formula & space group & functional & Debye temperature derived from elastic moduli [K] \\
\hline
Ba$_{2}$O$_{6}$PbSn & No. 12 & DFT-r2SCAN & 309.9 \\
BBr$_{2}$O$_{3}$RbZn$_{2}$ & No. 155 & DFT-PBEsol & 227.5 \\
AuBa$_{2}$Ca & No. 123 & DFT-HSE06 & 135.9 \\
Ag$_{2}$AlBSe$_{4}$ & No. 82 & DFT-PBEsol & 217.4 \\
BaLi$_{4}$P$_{2}$ & No. 166 & DFT-PBEsol & 417.5 \\
Mo$_{5}$Ti$_{3}$ & No. 69 & DFT-PBEsol & 363.4 \\
CuMgPtTi & No. 216 & DFT-PBEsol & 320.7 \\
BaPb2SrO4 & Cmmm & DFT-PBEsol & 295.0 \\